Calculated properties

[r2SCAN+D3(BJ)] Sc2BiSe [R-3m], (10-10) surface, 6.9 Å film: density of states within about 0.2 eV of the Fermi level = 0.693 states/eV per atom
[BEEF-vdW] FeCo2Ni(11-20) surface [#160], 7.4 Å film: density of states within about 0.2 eV of the Fermi level = 1.073 states/eV per atom, spin polarisation near the Fermi level = -69.98 %, largest spin moment on one atom = 2.885 μB
[GGA-PBEsol] Ti4VGe3(101) surface [#140], 6.6 Å film: density of states within about 0.2 eV of the Fermi level = 1.133 states/eV per atom
[HISS+SOC] V3Te2 [#139], free-standing 2D crystal, 3 layers: density of states within about 0.2 eV of the Fermi level = 0.385 states/eV per atom
[DFT-LDA] MgYTl, thin film exposing the (10-10) face, about 13 Å thick: density of states within about 0.2 eV of the Fermi level = 0.631 states/eV per atom
[DFT-LDA] CTa2, thin film exposing the (11-20) face, about 8 Å thick, with Sc for the outermost Ta: density of states within about 0.2 eV of the Fermi level = 0.887 states/eV per atom
[r2SCAN+D3(BJ)] vanadium diselenide [#194], free-standing 2D crystal, 2 layers: density of states within about 0.2 eV of the Fermi level = 0.345 states/eV per atom, spin polarisation near the Fermi level = 62.60 %, largest spin moment on one atom = 1.270 μB
[WC] GaGe2Bi(110) surface [#122], 6.4 Å film (remark: doubtful): density of states within about 0.2 eV of the Fermi level = 0.340 states/eV per atom
[PBEsol+SOC] Fe5Si [P-3m1], (11-20) surface, 3.9 Å film: density of states within about 0.2 eV of the Fermi level = 1.062 states/eV per atom, largest spin moment on one atom = 2.411 μB, largest orbital moment on one atom, in size = 0.054 μB
[AM05] Pd4AgO8(110) surface [#12], 5.2 Å film: density of states within about 0.2 eV of the Fermi level = 0.579 states/eV per atom
[r2SCAN+SOC] InGaAsSb [P4mm], (110) surface, 8.1 Å film: density of states within about 0.2 eV of the Fermi level = 0.156 states/eV per atom
[r2SCAN+rVV10] CrNi5Zn4(110) surface [#123], 5.5 Å film (remark: doubtful: the cells may be in different spin or electronic states, so their differences needn't come from the stated change): density of states within about 0.2 eV of the Fermi level = 0.560 states/eV per atom
[HSE] TiNb2Mo [#225]: density of states within about 0.2 eV of the Fermi level = 1.280 states/eV per atom, mean Fermi velocity = 5.056 10⁵ m/s
[LDA (VWN)] TiTe2 [P63mc], sheet, 4 layers: density of states within about 0.2 eV of the Fermi level = 0.522 states/eV per atom
[HSE] Y4Ag3Zn [#123]: density of states within about 0.2 eV of the Fermi level = 0.542 states/eV per atom
[WC] La2Ni3Si2(001) surface [#12], 11.9 Å film: density of states within about 0.2 eV of the Fermi level = 0.731 states/eV per atom
[GGA-PBEsol] Zr3RuRh2 [P-3m1], (10-10) surface, 4.0 Å film: density of states within about 0.2 eV of the Fermi level = 0.877 states/eV per atom
[vdW-DF] Ir5Rh4 [#139]: density of states within about 0.2 eV of the Fermi level = 1.024 states/eV per atom
[DFT-LDA] ScPdAuZn(110) surface [#216], 6.8 Å film (remark: doubtful: the k-mesh, or the interpolation on it, may be too coarse): density of states within about 0.2 eV of the Fermi level = 0.608 states/eV per atom
[vdW-DF3-opt2] Hf6Zn7(10-11) surface [#166], 8.8 Å film: density of states within about 0.2 eV of the Fermi level = 1.009 states/eV per atom
[GGA-PBEsol] Mn2Ga2Si [#164]: density of states within about 0.2 eV of the Fermi level = 0.624 states/eV per atom, spin polarisation near the Fermi level = 31.58 %, shear modulus (Hill average) = 63.67 GPa, Young's modulus (Hill average) = 165.0 GPa, elastic constant C11 = 227.8 GPa, elastic constant C12 = 131.7 GPa
[GGA-PBEsol] tantalum digermanide(11-20) surface [#180], 4.1 Å film (remark: doubtful): density of states within about 0.2 eV of the Fermi level = 0.546 states/eV per atom
[GGA-PBEsol] TaNiB(001) surface [#63], 4.6 Å film (remark: doubtful): density of states within about 0.2 eV of the Fermi level = 0.859 states/eV per atom
[TM] PuIn [P4/mmm]: density of states within about 0.2 eV of the Fermi level = 2.120 states/eV per atom, mean Fermi velocity = 1.825 10⁵ m/s, spin polarisation near the Fermi level = 80.93 %, largest spin moment on one atom = 5.512 μB